TiAl3 (space group P4/mmm), on the lattice of CoAl3 by WC (remark: doubtful) → avg. Fermi velocity vF 3.700 10⁵ m/s
L12 TiPd3 (space group Pm-3m), +1.6% uniaxial strain along [001], other dimensions held by GGA-PBEsol → avg. Fermi velocity vF 2.480 10⁵ m/s, Drude plasma energy ħω_p averaged over directions 2.591 eV, intraband plasma energy for polarisation parallel to the basal plane 2.563 eV, ħω_p,c 2.648 eV, orientation-averaged ρλ product 32.19 10⁻¹⁶ Ω m², in-plane ρλ product 32.42 10⁻¹⁶ Ω m²
NiTe (space group P6₃/mmc), with the lattice vectors of PdTe by GGA-PBE → avg. Fermi velocity vF 4.000 10⁵ m/s, maximum local spin moment 0.000 μB
NbC (space group P6₃/mmc) by r²SCAN (remark: doubtful) → avg. Fermi velocity vF 4.502 10⁵ m/s
Ni3Si (space group Pm-3m) by r²SCAN → avg. Fermi velocity vF 1.731 10⁵ m/s
NiSb (space group P6₃/mmc), with the lattice vectors of NiAs by GGA-PBE (remark: doubtful) → avg. Fermi velocity vF 8.203 10⁵ m/s
B2 CoAl (space group Pm-3m), +2% uniaxial strain along [001], other dimensions held by GGA-PBEsol (remark: doubtful) → avg. Fermi velocity vF 2.869 10⁵ m/s
L12 NaPb₃ by GGA-PBEsol (remark: doubtful) → avg. Fermi velocity vF 6.000 10⁵ m/s
hcp Re, under 5 GPa by r²SCAN (remark: doubtful) → avg. Fermi velocity vF 5.359 10⁵ m/s
Ag (space group Fm-3m) by LDA → avg. Fermi velocity vF 14.63 10⁵ m/s
NiAs-type VP by GGA-PBEsol (remark: doubtful) → avg. Fermi velocity vF 2.422 10⁵ m/s
AuCu3-type LaBi₃ by r²SCAN (remark: doubtful) → avg. Fermi velocity vF 8.479 10⁵ m/s
CdIn₂ (space group Fm3̄m) by PBE+SOC (remark: doubtful) → avg. Fermi velocity vF 12.20 10⁵ m/s
AlAg (space group P3m1), with the lattice vectors of AlCu by GGA-PBEsol (remark: doubtful) → avg. Fermi velocity vF 7.413 10⁵ m/s
ZrOs (space group Pm-3m) by GGA-PBE (remark: doubtful) → avg. Fermi velocity vF 9.100 10⁵ m/s
β-PdCu, under 10 GPa by r²SCAN → avg. Fermi velocity vF 4.339 10⁵ m/s, Drude plasma energy ħω_p averaged over directions 6.250 eV, orientation-averaged ρλ product 9.044 10⁻¹⁶ Ω m²
In2NAs (space group P-4m2) by GGA-PBEsol → avg. Fermi velocity vF 2.955 10⁵ m/s, Hill-averaged shear modulus GH 26.56 GPa, aggregate Young's modulus Y (VRH) 72.00 GPa, C11 118.9 GPa, C12 63.22 GPa, C13 69.42 GPa
α-NiS (space group P6₃/mmc), -2.4% uniaxial strain parallel to [11̄00] by GGA-PBEsol (remark: doubtful) → avg. Fermi velocity vF 3.395 10⁵ m/s
LiGa2Ge (space group Fm-3m) by r²SCAN (remark: doubtful) → avg. Fermi velocity vF 7.521 10⁵ m/s
TiCoCu₂ (space group P4mm) by r²SCAN → avg. Fermi velocity vF 2.982 10⁵ m/s, Drude plasma energy ħω_p averaged over directions 3.570 eV, intraband plasma energy for polarisation parallel to the basal plane 4.161 eV, ħω_p,c 1.901 eV, orientation-averaged ρλ product 15.17 10⁻¹⁶ Ω m², in-plane ρλ product 11.20 10⁻¹⁶ Ω m²
AuPd₂In (space group P3̄m1), with the lattice vectors of AuAg₂In by LDA+SOC (remark: doubtful) → avg. Fermi velocity vF 5.399 10⁵ m/s
SrSi (space group Cmcm) by GGA-PBEsol (remark: doubtful) → avg. Fermi velocity vF 3.560 10⁵ m/s
LiPt (space group P6̄m2) by GGA-PBEsol → avg. Fermi velocity vF 8.698 10⁵ m/s, Drude plasma energy ħω_p averaged over directions 6.860 eV, intraband plasma energy for polarisation parallel to the basal plane 8.048 eV, ħω_p,c 3.411 eV, orientation-averaged ρλ product 9.698 10⁻¹⁶ Ω m², in-plane ρλ product 7.249 10⁻¹⁶ Ω m²
ordered W₀.₂₅Mo₀.₇₅ (space group P4/mmm) by LDA → avg. Fermi velocity vF 4.894 10⁵ m/s